Simulation summary

- amorphous HfO2 surface bearing 6.7 OH groups per nm², reaction O-H* + MoCp2H2 → O-MoH2(C5H5)* + CpH (MoCp2H2 = bis(cyclopentadienyl)dihydridomolybdenum), 1.19 nm² cell: r²SCAN+rVV10 (remark: one patch of a glass that a learned potential made) d(Mo–O) of the new bond in the product 1.87 angstrom